At the HSE06 level, a Si dangling bond (backed by two Si and one O) with added H near the interface of HfSiO4 on Si(001) (0.7 Å into the Si from interface 1, the upper (001) face of Si against HfSiO4) (remark: one site in one model) shows a total spin magnetisation in charge state 0 of 0.00 μB.
At the HSE06 level, a regular O atom (as a self-trapping site) near the interface of amorphous Al2O3 on amorphous InGaZn4O7 (layer: amorphous Al2O3, distance from interface 1: 3.0 Å, bonded atoms: 2 Al) (remark: one site in one model) shows a total spin magnetisation in charge state 0 of 0.00 μB.
At the HSE06 level, N on O's site near the interface of amorphous HfO2 on amorphous In3GaZn2O8 (0.5 Å into the amorphous HfO2 from interface 1, at a site bonded to 2 Hf + 1 In + 1 Zn) (remark: one site in one model) shows a total spin magnetisation in charge state +3 of 0.00 μB, a closest-neighbor bond length of the N atom, to O, charge state +3 of 1.420 Å and an IAO-based partial atomic charge on N at total charge +3 of -0.19 e.
At the HSE06 level, an As vacancy with added N near the interface of Al2O3 on As-terminated GaAs(001) (0.7 Å into the GaAs from interface 1, the upper As-terminated (001) face of GaAs against Al2O3) (remark: one site in one model) shows a total spin magnetisation in charge state +1 of 1 μB, a closest-neighbor bond length of the N atom, to Al, charge state +1 of 1.840 Å, an IAO-based partial atomic charge on N at total charge +1 of -1.02 e and a maximum Hirshfeld spin moment on a single atom (As), charge state +1 of 0.68 μB.
According to HSE06, O interstitial near the amorphous HfO2/amorphous SiO2 interface (d = 5.0 Å into a-SiO2 (interface 1), coordination 1 O + 1 Si for charge 0 and 2 Si for charge -2) (remark: one site in one model) has a total spin magnetisation in charge state -1 of 1 μB, a closest-neighbor bond length of the O atom, to Si, charge state -1 of 1.644 Å, an IAO-based partial atomic charge on O at total charge -1 of -0.56 e and a maximum Hirshfeld spin moment on a single atom (O), charge state -1 of 0.80 μB.
According to HSE06, hafnium on the gallium site near the interface of a-HfO2 on a-InGaZnO4 (layer: amorphous InGaZnO4, distance from interface 1: 1.1 Å, bonded atoms: 5 O) (remark: one site in one model) has a total spin magnetisation in charge state +1 of 0.00 μB, a closest-neighbor bond length of the Hf atom, to O, charge state +1 of 1.952 Å and an IAO-based partial atomic charge on Hf at total charge +1 of 1.50 e.
According to HSE06, an O vacancy near the interface of GeO2 on Ge(001) (0.4 Å into the amorphous GeO2 from interface 1, at a site bonded to 2 Ge) (remark: one site in one model) has a total spin magnetisation in charge state +2 of 0.00 μB and a d(Ge–Ge), shortest across the vacancy in the +2 charge state of 5.22 Å.
At the HSE06 level, a C dangling bond (backed by three Si) with B in place of the C near the interface of SiO2 on the polar faces of 4H-SiC (1.0 Å into the 4H-SiC from interface 2, the C face, (000-1), of 4H-SiC against SiO2) (remark: one site in one model) shows a total spin magnetisation in charge state +1 of 1 μB, a closest-neighbor bond length of the B atom, to Si, charge state +1 of 1.927 Å, an IAO-based partial atomic charge on B at total charge +1 of -0.45 e and a maximum Hirshfeld spin moment on a single atom (B), charge state +1 of 0.17 μB.
According to HSE06, an Al vacancy near the interface of Al2O3 on Al0.25Ga0.75N(0001) (0.8 Å into the Al0.25Ga0.75N from interface 1, the Ga face, (0001), of Al0.25Ga0.75N against Al2O3, at a site bonded to 3 N + 1 O) (remark: one site in one model; a broken-symmetry spin state) has a total spin magnetisation in charge state 0 of 1 μB, a smallest O-N spacing across the vacancy for defect charge 0 of 3.32 Å and a maximum Hirshfeld spin moment on a single atom (N), charge state 0 of 0.77 μB.
According to HSE06, substitutional defect Ti_W in an unsupported 2H-WTe2 sheet one monolayer thick (remark: the spin is unsure; such sites, shapes and spins missed their lab check) has a μ_spin, net, at charge +1 of 3 μB and a μ_spin, net, at charge 0 of 2 μB.
At the HSE06 level, a regular As-As bond with an added N atom near the Al2O3/As-terminated In0.5Ga0.5As(001) interface (1.2 Å deep in In0.5Ga0.5As, interface 1, top As-terminated In0.5Ga0.5As(001)/Al2O3 interface) (remark: one site in one model) shows a total spin magnetisation in charge state +1 of 0.00 μB, a closest-neighbor bond length of the N atom, to Al, charge state +1 of 1.826 Å and an IAO-based partial atomic charge on N at total charge +1 of -0.96 e.
According to HSE06, interstitial H near the interface of Al2O3 on 4H-SiC(0001) (2.4 Å into the amorphous Al2O3 from interface 2, the C face, (000-1), of 4H-SiC against Al2O3, bonded to 1 O at charge +1, bonded to 2 Al at charge -1) (remark: one site in one model; the H stays a proton, with its electrons on the stack's own atoms) has a total spin magnetisation in charge state 0 of 1 μB, a closest-neighbor bond length of the H atom, to O, charge state 0 of 0.989 Å, an IAO-based partial atomic charge on H at total charge 0 of 0.39 e and a maximum Hirshfeld spin moment on a single atom (Al), charge state 0 of 0.26 μB.
According to HSE06, indium on the silicon site near the interface of a-SiO2 on a-InGaZnO4 (layer: amorphous SiO2, distance from interface 2: 2.1 Å, bonded atoms: 4 O) (remark: one site in one model) has a total spin magnetisation in charge state +1 of 0.00 μB, a closest-neighbor bond length of the In atom, to O, charge state +1 of 1.968 Å and an IAO-based partial atomic charge on In at total charge +1 of 1.35 e.
According to HSE06, defect complex of an oxygen vacancy and an added sulfur atom near the a-HfO2/a-Al2O3 heterointerface (at a depth of 0.1 Å in amorphous Al2O3 from interface 1) (remark: one site in one model; the passivant doesn't stay bonded at the defect; its depth differs with its charge) has a total spin magnetisation in charge state +6 of 0.00 μB, a closest-neighbor bond length of the S atom, to O, charge state +6 of 1.490 Å and an IAO-based partial atomic charge on S at total charge +6 of 1.70 e.
At the HSE06 level, the F-decorated N vacancy close to the interface of Si2N2O on Si(001) (0.2 Å from interface 1 on the Si side) (remark: one site in one model) shows a total spin magnetisation in charge state -2 of 0.00 μB, a closest-neighbor bond length of the F atom, to Si, charge state -2 of 1.578 Å and an IAO-based partial atomic charge on F at total charge -2 of -0.53 e.
According to HSE06, a near-interface oxygen vacancy in the a-Al2O3/ZnO(11-20) stack (layer: amorphous Al2O3, distance from interface 2: 2.3 Å, bonded atoms: 3 Al) (remark: one site in one model) has a total spin magnetisation in charge state 0 of 0.00 μB and a d(Al–Al), shortest across the vacancy in the 0 charge state of 3.32 Å.
At the HSE06 level, an O vacancy with added H and F near the interface of amorphous Al2O3 on β-Ga2O3(-201) (1.1 Å into the amorphous Al2O3 from interface 1) (remark: one site in one model; its depth differs with its charge) shows a total spin magnetisation in charge state +2 of 0.00 μB.
At the HSE06 level, N on Si's site with added H near the interface of Si3N4 on Si(001) (2.1 Å into the Si from interface 1) (remark: one site in one model; its depth differs with its charge) shows a total spin magnetisation in charge state -1 of 1 μB and a maximum Hirshfeld spin moment on a single atom (Si), charge state -1 of 0.46 μB.
According to HSE06, O interstitial near the amorphous Al2O3/amorphous In3GaZn2O8 interface (2.5 Å into the amorphous In3GaZn2O8 from interface 2, bonded to 1 Ga + 2 In + 1 Zn at charge +1, bonded to 3 In + 1 Zn at charge -2) (remark: one site in one model) has a total spin magnetisation in charge state -1 of 1 μB, a closest-neighbor bond length of the O atom, to Zn, charge state -1 of 2.104 Å, an IAO-based partial atomic charge on O at total charge -1 of -0.74 e and a maximum Hirshfeld spin moment on a single atom (O), charge state -1 of 0.50 μB.
According to HSE06, an N vacancy with added H near the interface of Si3N4 on the polar faces of GaN (interface 1, GaN (0001) (Ga face)/amorphous Si3N4, d = 1.2 Å into the Si3N4) (remark: one site in one model) has a total spin magnetisation in charge state +1 of 1 μB, a closest-neighbor bond length of the H atom, to Si, charge state +1 of 1.517 Å, an IAO-based partial atomic charge on H at total charge +1 of -0.17 e and a maximum Hirshfeld spin moment on a single atom (Si), charge state +1 of 0.32 μB.
According to HSE06, interstitial H near the interface of SiO2 on Si(111) (0.8 Å into the Si from interface 1, bonded to 2 Si at charge +1, bonded to 1 Si at charge -1) (remark: one site in one model) has a total spin magnetisation in charge state +1 of 0.00 μB, a closest-neighbor bond length of the H atom, to Si, charge state +1 of 1.606 Å and an IAO-based partial atomic charge on H at total charge +1 of -0.14 e.
According to HSE06, an O vacancy with added 2 H near the interface of amorphous SiO2 on β-Ga2O3(-201) (1.0 Å into the β-Ga2O3 from interface 1) (remark: one site in one model; its depth differs with its charge) has a total spin magnetisation in charge state +2 of 0.00 μB.
According to HSE06, an O vacancy with added F near the interface of Al2O3 on In-terminated InAs(001) (0.4 Å into the amorphous Al2O3 from interface 1, the upper cation-terminated (001) face of InAs against Al2O3) (remark: one site in one model) has a total spin magnetisation in charge state -1 of 0.00 μB, a closest-neighbor bond length of the F atom, to Al, charge state -1 of 1.701 Å and an IAO-based partial atomic charge on F at total charge -1 of -0.54 e.
At the HSE06 level, interstitial H in the Al2O3/Si(001) interface region (0.0 Å into the amorphous Al2O3 from interface 2, the lower (001) face of Si against Al2O3, bonded to 1 Si at charge +1, bonded to 1 Si at charge -1) (remark: one site in one model) shows a total spin magnetisation in charge state +1 of 0.00 μB, a closest-neighbor bond length of the H atom, to Si, charge state +1 of 1.484 Å and an IAO-based partial atomic charge on H at total charge +1 of -0.06 e.
According to HSE06, substitutional defect Ga_Mo in an unsupported 2H-MoTe2 sheet one monolayer thick (remark: may be a broken-symmetry spin state; such sites, shapes and spins missed their lab check) has a μ_spin, net, at charge -2 of 1 μB.
At the HSE06 level, an O vacancy with added H near the Al2SiO5/GaN(0001) interface (interface 1, GaN (0001) (Ga face)/amorphous Al2SiO5, d = 0.8 Å into the Al2SiO5) (remark: one site in one model) shows a total spin magnetisation in charge state +1 of 0.00 μB, a closest-neighbor bond length of the H atom, to Ga, charge state +1 of 1.560 Å and an IAO-based partial atomic charge on H at total charge +1 of -0.12 e.
According to rev-vdW-DF2 on r2SCAN+rVV10 geometries, single H atom on free-standing 1L h-BN with a single B vacancy rimmed by 3 substitutional O atoms (in the landing configuration) has a net magnetic moment of 1 μB.
According to r2SCAN, an added Ti atom in a-Si2N2O (for q = +1, averaged over cells with only the lowest-energy site of each counted) (remark: a learned potential made the glass; the guest binds to a flaw of the glass in some cells) has a total spin magnetic moment of 1 μB.
At the HSE06 level, boron interstitial embedded in the layer of an unsupported 1T-HfS2 monolayer (remark: such sites, shapes and spins missed their lab check) shows a μ_spin, net, at charge +2 of 1 μB, a minimum B–S distance for defect charge +2 of 1.85 Å, a Q_B(B) at q = +2 of 1.11 e, a μ_spin, net, at charge +1 of 0.0 μB, a minimum B–S distance for defect charge +1 of 1.89 Å and a Q_B(B) at q = +1 of 0.68 e.
At the HSE06 level, interstitial N near the interface of Si4O5N2 on Si(001) (1.5 Å into the Si from interface 2, bonded to 3 Si at charge +1, bonded to 2 Si at charge -1) (remark: one site in one model; the defect moves or rebonds away from this site) shows a total spin magnetisation in charge state +1 of 0.00 μB, a closest-neighbor bond length of the N atom, to Si, charge state +1 of 1.724 Å and an IAO-based partial atomic charge on N at total charge +1 of -1.06 e.
According to HSE06+D3(BJ), H at an interstitial site near the interface between the WSe2 monolayer and its amorphous HfO2 overlayer (monolayer WSe2, 0.3 Å from interface 2, O CN = 1 at q = +1, Se CN = 1 at q = -1) (remark: one site in one model) has a total spin magnetisation in charge state 0 of 1 μB, a closest-neighbor bond length of the H atom, to Se, charge state 0 of 1.538 Å, an IAO-based partial atomic charge on H at total charge 0 of 0.02 e and a maximum Hirshfeld spin moment on a single atom (W), charge state 0 of 0.62 μB.
According to rev-vdW-DF2 on r2SCAN+rVV10 geometries, 1H-WSe2 monolayer (free-standing) with two nearest-possible Se vacancies on opposite faces, plus one B atom (in the landing configuration) (remark: bonds of the sheet break open) has a net magnetic moment of 1 μB.